Computed values

[r2SCAN meta-GGA] cobalt nickel arsenide (CoNiAs4) (space group P2/m): magnitude of the Ni quadrupole coupling constant = 10.4 MHz, highest ν_NQR(Ni) = 5.21 MHz
[r2SCAN meta-GGA] Na3SnSiO4(BO3) (space group P2_1/m): magnitude of the B quadrupole coupling constant = 2.52 MHz, highest ν_NQR(B) = 1.30 MHz
[r2SCAN meta-GGA] intermetallic Sr2Pd4Sn3Bi (space group P-4m2): magnitude of the Bi quadrupole coupling constant = 449 MHz, highest ν_NQR(Bi) = 74.8 MHz
[r2SCAN meta-GGA] Rb2(O2)F2 (space group P2_1/c): magnitude of the O quadrupole coupling constant = 8.97 MHz, highest ν_NQR(O) = 2.69 MHz, zz component of the F electric-field-gradient tensor in its principal axis system = 0.50 ×10²¹ V/m², η of the EFG at F = 0.24